Calculated properties

- 4H-SiC, Re_Si defect, 4H polytype, charge +1, spin 1, on the quasi-cubic site of Si, about C3v symmetry, nucleus: Si with 4 C at 1.88 to 1.90 Å, 3.16 Å from the atom with the most spin, mean of 9 alike: DD-PBE0 on HSE06 geometries (remark: the isotropic part lacks core polarization) ²⁹Si isotropic hyperfine coupling constant -25.1 MHz, anisotropic ²⁹Si hyperfine constant b (A∥ = a + 2b) -2.21 MHz